* gas-phase abstraction reaction of F atoms with Ga(CH₃)₃ to give Ga(CH₂)(CH₃)₂ and HF: transition-state theory with Eckart tunneling on PBE0-D3(BJ)//ωB97X-D3(BJ) (remark: in ωB97M-V at 300 °C it's limited by collisions, so only an upper bound; overstated, as the saddle lies below the reactants; the pair may be trapped as a complex) log10 k at 100 °C (high-pressure limit, k in cm³ molecule⁻¹ s⁻¹) -9.3, log10 k at 200 °C (high-pressure limit, k in cm³ molecule⁻¹ s⁻¹) -9.2, log10 k at 300 °C (high-pressure limit, k in cm³ molecule⁻¹ s⁻¹) -9.2, log10 k at 400 °C (high-pressure limit, k in cm³ molecule⁻¹ s⁻¹) -9.1
* gas-phase protonolysis VOCl₃ + (CH₃)₂NNH₂ → VO(CH₃N(CH₃)NH)Cl₂ + HCl: transition-state theory with Eckart tunneling on CCSD(T)//ωB97X-D3(BJ) (remark: the same calculation in ωB97M-V missed its lab check on rates; overstated, as the saddle lies below the reactants; its basis overbinds saddles with such heavy atoms, so the barrier is probably too low) log10 k at 100 °C (high-pressure limit, k in cm³ molecule⁻¹ s⁻¹) -13.7, log10 k at 200 °C (high-pressure limit, k in cm³ molecule⁻¹ s⁻¹) -14.1, log10 k at 300 °C (high-pressure limit, k in cm³ molecule⁻¹ s⁻¹) -14.4, log10 k at 400 °C (high-pressure limit, k in cm³ molecule⁻¹ s⁻¹) -14.5
* metathesis reaction SnH₂Cl₂ + AlH₃ → SnH₃Cl + AlH₂Cl in the gas phase: transition-state theory with Eckart tunneling on PBE0-D3(BJ)//ωB97X-D3(BJ) (remark: not checked against measurements; part of the path wasn't followed, so the barrier may be higher; overstated, as the saddle lies below the reactants) log10 k at 100 °C (high-pressure limit, k in cm³ molecule⁻¹ s⁻¹) -9.4, log10 k at 200 °C (high-pressure limit, k in cm³ molecule⁻¹ s⁻¹) -9.3, log10 k at 300 °C (high-pressure limit, k in cm³ molecule⁻¹ s⁻¹) -9.3, log10 k at 400 °C (high-pressure limit, k in cm³ molecule⁻¹ s⁻¹) -9.5
* bimolecular gas-phase abstraction step OH + Ti(CH₃)Cl₃ → H₂O + Ti(CH₂)Cl₃: transition-state theory with Eckart tunneling on PBE0-D3(BJ)//ωB97X-D3(BJ) (remark: not checked against measurements) log10 k at 100 °C (high-pressure limit, k in cm³ molecule⁻¹ s⁻¹) -11.3, log10 k at 200 °C (high-pressure limit, k in cm³ molecule⁻¹ s⁻¹) -11.4, log10 k at 300 °C (high-pressure limit, k in cm³ molecule⁻¹ s⁻¹) -11.5, log10 k at 400 °C (high-pressure limit, k in cm³ molecule⁻¹ s⁻¹) -11.6
* homogeneous gas-phase protolytic reaction between GeH₂(OH)₂ and H₂O producing GeH(OH)₃ and H₂: transition-state theory with Eckart tunneling on ωB97M-V//ωB97X-D3(BJ) (remark: this method missed its lab check on rates) log10 k at 100 °C (high-pressure limit, k in cm³ molecule⁻¹ s⁻¹) -34.2, log10 k at 200 °C (high-pressure limit, k in cm³ molecule⁻¹ s⁻¹) -30.0, log10 k at 300 °C (high-pressure limit, k in cm³ molecule⁻¹ s⁻¹) -27.2, log10 k at 400 °C (high-pressure limit, k in cm³ molecule⁻¹ s⁻¹) -25.1
* gas-phase insertion Si(CH3)3(N(CH3)2) + GeH2 → CH3GeH2Si(CH3)2N(CH3)CH3: transition-state theory with Eckart tunneling on r²SCAN-D4//ωB97X-D3(BJ) (remark: the same calculation in ωB97M-V missed its lab check on rates; may be far slower at low pressure) log10 k at 100 °C (high-pressure limit, k in cm³ molecule⁻¹ s⁻¹) -19.8, log10 k at 200 °C (high-pressure limit, k in cm³ molecule⁻¹ s⁻¹) -18.9, log10 k at 300 °C (high-pressure limit, k in cm³ molecule⁻¹ s⁻¹) -18.2, log10 k at 400 °C (high-pressure limit, k in cm³ molecule⁻¹ s⁻¹) -17.7
* homogeneous gas-phase protolytic reaction between B(CH₃)₂(OH) and H₂O producing B(CH₃)(OH)₂ and CH₄: transition-state theory with Eckart tunneling on PBE0-D3(BJ)//ωB97X-D3(BJ) (remark: the same calculation in ωB97M-V missed its lab check on rates) log10 k at 100 °C (high-pressure limit, k in cm³ molecule⁻¹ s⁻¹) -29.3, log10 k at 200 °C (high-pressure limit, k in cm³ molecule⁻¹ s⁻¹) -26.1, log10 k at 300 °C (high-pressure limit, k in cm³ molecule⁻¹ s⁻¹) -23.9, log10 k at 400 °C (high-pressure limit, k in cm³ molecule⁻¹ s⁻¹) -22.3
* metathesis reaction MoI₄ + SiH(CH₃)₃ → MoHI₃ + SiI(CH₃)₃ in the gas phase: transition-state theory with Eckart tunneling on PBE0-D3(BJ)//ωB97X-D3(BJ) (remark: not checked against measurements) log10 k at 100 °C (high-pressure limit, k in cm³ molecule⁻¹ s⁻¹) -23.5, log10 k at 200 °C (high-pressure limit, k in cm³ molecule⁻¹ s⁻¹) -21.6, log10 k at 300 °C (high-pressure limit, k in cm³ molecule⁻¹ s⁻¹) -20.4, log10 k at 400 °C (high-pressure limit, k in cm³ molecule⁻¹ s⁻¹) -19.5